Calculated properties

formula; system; theory; remark; result
amorphous indium gallium zinc oxide with an atomic ratio of In:Ga:Zn = 4:2:3; O atom (neighbours Zn at 1.94 Å (which has 4 O), In at 2.05 Å (5 O), In at 2.16 Å (5 O)), pristine, quenched model 1, 1 eV broadening, energies calibrated against the measured ZnO peak; r2SCAN with a full core hole; "not checked against measurements; a learned potential made the glass"; "O K-edge absorption cross section at the 1st of 3 peaks 0.98 Mb; O K-edge XAS peak cross-section (peak 2 of 3) 0.88 Mb; photoabsorption cross-section σ at the 3rd of 3 O K-edge peaks 0.72 Mb"
amorphous indium gallium zinc oxide with an atomic ratio of In:Ga:Zn = 3:1:2; O atom (neighbours Ga at 1.91 Å (which has 4 O), Zn at 2.00 Å (4 O), Zn at 2.07 Å (4 O), In at 2.27 Å (5 O)), defect-free quenched model 3 in its rearranged, lower-energy state, convolved with a 1 eV broadening function, energy axis calibrated on the observed ZnO peak; LAK with a full core hole on r2SCAN geometries; "not checked against measurements; a learned potential made the glass"; "O K-edge absorption cross section at the 1st of 3 peaks 1.04 Mb; O K-edge XAS peak cross-section (peak 2 of 3) 1.01 Mb; photoabsorption cross-section σ at the 3rd of 3 O K-edge peaks 0.52 Mb"
a-InGaZnO₄; "O atom (of a hydroxyl; neighbours Ga at 1.96 Å (which has 5 O), Zn at 2.12 Å (4 O), In at 2.40 Å (5 O); H at 0.996 Å; 1.0 Å from the defect) at interstitial H (charge +1; as a hydroxyl; nearest metals Ga at 2.5 Å, Zn at 2.6 Å, Zn at 2.7 Å, In at 2.7 Å and Zn at 3.1 Å), 1 eV broadening applied, energy calibrant: measured ZnO peak"; r2SCAN with half a core hole; "not checked against measurements; a learned potential made the glass"; "O K-edge absorption cross section at the 1st of 3 peaks 0.93 Mb; O K-edge XAS peak cross-section (peak 2 of 3) 1.48 Mb; photoabsorption cross-section σ at the 3rd of 3 O K-edge peaks 0.53 Mb"
non-crystalline In-Ga oxide of metal composition In:Ga = 3:1; "O atom (neighbours In at 2.17 Å (which has 4 O), In at 2.20 Å (6 O), In at 2.21 Å (5 O), In at 2.42 Å (5 O); 2.63 Å from the defect) at an O vacancy (charge 0; the missing O was bonded to 3 In; nearest metals In at 1.8 Å, In at 2.2 Å, In at 2.3 Å, In at 2.8 Å and Ga at 3.8 Å), 1 eV broadening applied, energy calibrant: measured ZnO peak"; LAK with a full core hole on r2SCAN geometries; "not checked against measurements; a learned potential made the glass"; "O K-edge absorption cross section at the 1st of 5 peaks 0.91 Mb; O K-edge XAS peak cross-section (peak 2 of 5) 0.69 Mb; photoabsorption cross-section σ at the 3rd of 5 O K-edge peaks 0.65 Mb; σ_abs at the 4th of 5 O K-edge maxima 0.45 Mb; σ_abs at the 5th of 5 O K-edge maxima 0.35 Mb"
amorphous indium gallium zinc oxide with an atomic ratio of In:Ga:Zn = 1:2:1; "O atom (neighbours Ga at 1.82 Å (which has 4 O), Ga at 1.89 Å (5 O), In at 2.09 Å (5 O); 2.66 Å from the defect) at an O vacancy (charge 0; the missing O was bonded to 1 In, 2 Ga and 1 Zn; nearest metals Ga at 1.6 Å, In at 1.7 Å, Ga at 2.5 Å, Zn at 2.6 Å and In at 3.8 Å), 1 eV broadening applied, energy calibrant: measured ZnO peak"; LAK with a full core hole on r2SCAN geometries; "not checked against measurements; a learned potential made the glass"; "O K-edge absorption cross section at the 1st of 3 peaks 0.97 Mb; O K-edge XAS peak cross-section (peak 2 of 3) 0.71 Mb; photoabsorption cross-section σ at the 3rd of 3 O K-edge peaks 0.76 Mb"
a-Ga₂O₃; O atom (neighbours Ga at 1.85 Å (which has 4 O), Ga at 1.97 Å (5 O), Ga at 2.13 Å (6 O)), pristine, quenched model 3, 1 eV broadening, energies calibrated against the measured ZnO peak; r2SCAN with a full core hole; "not checked against measurements; a learned potential made the glass"; "O K-edge absorption cross section at the 1st of 2 peaks 1.54 Mb; O K-edge XAS peak cross-section (peak 2 of 2) 0.87 Mb"
a-In₂O₃; "O atom (neighbours In at 2.10 Å (which has 5 O), In at 2.10 Å (5 O), In at 2.10 Å (5 O); 3.16 Å from the defect) at an O vacancy (charge +2; the missing O was bonded to 3 In; nearest metals In at 2.1 Å, In at 2.1 Å, In at 2.3 Å, In at 3.5 Å and In at 3.6 Å), 1 eV broadening applied, energy calibrant: measured ZnO peak"; r2SCAN with half a core hole; "not checked against measurements; a learned potential made the glass; includes a lasting rearrangement of the glass"; "O K-edge absorption cross section at the 1st of 2 peaks 1.31 Mb; O K-edge XAS peak cross-section (peak 2 of 2) 0.69 Mb"
non-crystalline In-Ga oxide of metal composition In:Ga = 1:1; O atom (neighbours Ga at 1.84 Å (which has 4 O), Ga at 1.85 Å (4 O), In at 2.12 Å (6 O)), pristine, quenched model 1, 1 eV broadening, energies calibrated against the measured ZnO peak; r2SCAN with half a core hole; "not checked against measurements; a learned potential made the glass"; "O K-edge absorption cross section at the 1st of 2 peaks 0.97 Mb; O K-edge XAS peak cross-section (peak 2 of 2) 1.04 Mb"